Calculated properties

1. orthorhombic NiPtCuGa in Pmmm: r2SCAN plasma energy ħω_p along a 4.9 eV, b-axis plasma energy 3.4 eV, plasma energy along the c axis 3.9 eV
2. tetragonal BaAl₄ in I4/mmm: r2SCAN unscreened plasma energy ħω_pl 3.9 eV, v_F,rms 0.77 ×10⁶ m/s, ħω_ln 16 meV, coupling-weighted RMS phonon energy 22 meV, Eliashberg function moment 2∫ω α²F(ω) dω 160 meV², energy below which phonons contribute 50% of the EPC constant λ 15 meV
3. orthorhombic NiP (nickel monophosphide) in Cmc2₁: r2SCAN unscreened plasma energy ħω_pl 2.7 eV, v_F,rms 0.32 ×10⁶ m/s, spin-summed Fermi-level DOS 0.34 per eV per atom, electron-phonon interaction constant λ_el-ph 0.29, transport e-ph coupling strength (λ_tr) 0.32, phonon energy at which the cumulative transport electron-phonon coupling reaches half its total 21 meV
4. Heusler MgNi₂Sb: r2SCAN unscreened plasma energy ħω_pl 5.7 eV, v_F,rms 0.67 ×10⁶ m/s, ħω_ln 9.6 meV, coupling-weighted RMS phonon energy 12 meV, Eliashberg function moment 2∫ω α²F(ω) dω 83 meV², energy below which phonons contribute 50% of the EPC constant λ 8.7 meV
5. hexagonal CaZnGe in P6̄m2: r2SCAN unscreened plasma energy ħω_pl 2.2 eV, v_F,rms 0.36 ×10⁶ m/s, ħω_ln 12 meV, coupling-weighted RMS phonon energy 15 meV, Eliashberg function moment 2∫ω α²F(ω) dω 110 meV², energy below which phonons contribute 50% of the EPC constant λ 11 meV
6. η-TiNi₃ in P6₃/mmc: r2SCAN unscreened plasma energy ħω_pl 2.0 eV, v_F,rms 0.31 ×10⁶ m/s, ħω_ln 26 meV, coupling-weighted RMS phonon energy 29 meV, Eliashberg function moment 2∫ω α²F(ω) dω 68 meV², energy below which phonons contribute 50% of the EPC constant λ 28 meV
7. HfPdAs in P-62m: r2SCAN plasma energy ħω_p along a 2.5 eV, plasma energy along the c axis 3.2 eV
8. orthorhombic ErPdAl in Pnma: r2SCAN unscreened plasma energy ħω_pl 3.7 eV, v_F,rms 0.51 ×10⁶ m/s, ħω_ln 12 meV, coupling-weighted RMS phonon energy 17 meV, Eliashberg function moment 2∫ω α²F(ω) dω 93 meV², energy below which phonons contribute 50% of the EPC constant λ 12 meV
9. L12 TiRh₃: r2SCAN unscreened plasma energy ħω_pl 6.2 eV, v_F,rms 0.50 ×10⁶ m/s, spin-summed Fermi-level DOS 0.82 per eV per atom, electron-phonon interaction constant λ_el-ph 0.42, transport e-ph coupling strength (λ_tr) 0.43, phonon energy at which the cumulative transport electron-phonon coupling reaches half its total 21 meV
10. Sc2Ir5P2 in P4/mmm: PBEsol + SOC unscreened plasma energy ħω_pl 3.2 eV, v_F,rms 0.39 ×10⁶ m/s, ħω_ln 19 meV, coupling-weighted RMS phonon energy 25 meV, Eliashberg function moment 2∫ω α²F(ω) dω 150 meV², energy below which phonons contribute 50% of the EPC constant λ 17 meV
11. orthorhombic Rb₂Au₃ in Immm: r2SCAN unscreened plasma energy ħω_pl 4.0 eV, v_F,rms 0.97 ×10⁶ m/s, spin-summed Fermi-level DOS 0.19 per eV per atom, electron-phonon interaction constant λ_el-ph 0.27, transport e-ph coupling strength (λ_tr) 0.26, phonon energy at which the cumulative transport electron-phonon coupling reaches half its total 6.6 meV
12. Nb3N2 in R-3c: r2SCAN unscreened plasma energy ħω_pl 3.9 eV, v_F,rms 0.37 ×10⁶ m/s, spin-summed Fermi-level DOS 0.54 per eV per atom, electron-phonon interaction constant λ_el-ph 0.71, transport e-ph coupling strength (λ_tr) 0.71, phonon energy at which the cumulative transport electron-phonon coupling reaches half its total 24 meV
13. tetragonal VNi₂Zn in P4/mmm: r2SCAN unscreened plasma energy ħω_pl 5.1 eV, v_F,rms 0.45 ×10⁶ m/s, spin-summed Fermi-level DOS 0.57 per eV per atom, electron-phonon interaction constant λ_el-ph 0.29, transport e-ph coupling strength (λ_tr) 0.36, phonon energy at which the cumulative transport electron-phonon coupling reaches half its total 23 meV
14. hexagonal La₂Au₆Si₃ in P6̄2m: PBEsol + SOC unscreened plasma energy ħω_pl 3.1 eV, v_F,rms 0.41 ×10⁶ m/s, spin-summed Fermi-level DOS 0.43 per eV per atom, electron-phonon interaction constant λ_el-ph 0.50, transport e-ph coupling strength (λ_tr) 0.49, phonon energy at which the cumulative transport electron-phonon coupling reaches half its total 8.6 meV
15. Sr2ScPd7P3 in I-4m2: r2SCAN unscreened plasma energy ħω_pl 3.1 eV, v_F,rms 0.43 ×10⁶ m/s, spin-summed Fermi-level DOS 0.35 per eV per atom, electron-phonon interaction constant λ_el-ph 0.30, transport e-ph coupling strength (λ_tr) 0.33, phonon energy at which the cumulative transport electron-phonon coupling reaches half its total 14 meV
16. Pt2Si in I4/mmm: PBEsol + SOC plasma energy ħω_p along a 5.7 eV, plasma energy along the c axis 8.2 eV
17. hexagonal Sc₃RuPt₂Ga₃ in P6̄2m: r2SCAN unscreened plasma energy ħω_pl 3.2 eV, v_F,rms 0.34 ×10⁶ m/s, ħω_ln 14 meV, coupling-weighted RMS phonon energy 18 meV, Eliashberg function moment 2∫ω α²F(ω) dω 160 meV², energy below which phonons contribute 50% of the EPC constant λ 14 meV
18. L21 Cu₂ZrIn: r2SCAN unscreened plasma energy ħω_pl 5.2 eV, v_F,rms 0.73 ×10⁶ m/s, spin-summed Fermi-level DOS 0.32 per eV per atom, electron-phonon interaction constant λ_el-ph 0.32, transport e-ph coupling strength (λ_tr) 0.37, phonon energy at which the cumulative transport electron-phonon coupling reaches half its total 12 meV
19. tetragonal Cu₇Ag in P4/mmm: r2SCAN plasma energy ħω_p along a 8.9 eV, plasma energy along the c axis 8.4 eV
20. rhombohedral Ba₂Mg₁₇ in R3̄m: r2SCAN plasma energy ħω_p along a 3.2 eV, plasma energy along the c axis 3.6 eV
21. orthorhombic Zr₄BN in Imma: r2SCAN unscreened plasma energy ħω_pl 2.6 eV, v_F,rms 0.37 ×10⁶ m/s, ħω_ln 23 meV, coupling-weighted RMS phonon energy 34 meV, Eliashberg function moment 2∫ω α²F(ω) dω 230 meV², energy below which phonons contribute 50% of the EPC constant λ 21 meV
22. orthorhombic MoMn₂B₄ in Immm: PBEsol spin-resolved plasma frequency (majority channel) 2.6 eV, N(E_F) for majority spin 0.09 per eV per atom, λ_ep for majority-spin carriers 0.12, electron–phonon transport coupling constant λ_tr for majority-spin carriers 0.14, ω_p for minority-spin electrons 3.4 eV, minority-spin electronic density of states N_↓(E_F) 0.22 per eV per atom
23. blue gold (AuIn₂): PBEsol + SOC unscreened plasma energy ħω_pl 7.1 eV, v_F,rms 1.12 ×10⁶ m/s, spin-summed Fermi-level DOS 0.35 per eV per atom, electron-phonon interaction constant λ_el-ph 0.39, transport e-ph coupling strength (λ_tr) 0.36, phonon energy at which the cumulative transport electron-phonon coupling reaches half its total 9.4 meV
24. AuCu3-type LuGa₃: r2SCAN unscreened plasma energy ħω_pl 7.5 eV, v_F,rms 0.96 ×10⁶ m/s, ħω_ln 13 meV, coupling-weighted RMS phonon energy 15 meV, Eliashberg function moment 2∫ω α²F(ω) dω 140 meV², energy below which phonons contribute 50% of the EPC constant λ 13 meV